First-principles data

Compound & Symmetry & System & Functional & on-site force constant of Pd along the softest direction [eV/Å²] & Pd self-force constant in the principal direction of intermediate stiffness [eV/Å²] & on-site force constant of Pd along the stiffest direction [eV/Å²] \\
\hline
β-Ga2O3 & C2/m & Pd on Ga's site, octahedral Ga site, charge +1 & GGA-PBEsol & 34.5 & 41.0 & 42.8 \\